Calculated properties

Task: estimate the HSE03 result for cubic BiRhMn (F-43m).
Answer: total magnetic moment per atom 1.42 μB/atom

Q: What does Hartree-Fock give for Ni2SiO4 (Fd-3m) (-0.8% biaxial strain in the (110) plane)?
A: The calculated electronic band gap is 14.99 eV.